Simulation summary

amorphous Ga-Zn-O with Ga:Zn = 5:1, Ga atom (bonded to 4 O; 3.80 Å from the defect) at an O vacancy holding one H (charge +1; as H on metal; the missing O was bonded to 3 Ga and 1 Zn; nearest metals Ga at 1.7 Å, Ga at 2.1 Å, Ga at 2.3 Å, Zn at 2.8 Å and Ga at 3.5 Å) by r2SCAN (remark: not checked against measurements; a learned potential made the glass; without the cell's charged background, about 0.2 eV higher per unit of positive charge; with the core hole its sign may differ) -> Ga 1s BE shift (initial state only) vs. mean Ga BE of the defect-free film 0.31 eV, initial-state ΔBE(Ga 1s) vs. the same atom without the defect 0.15 eV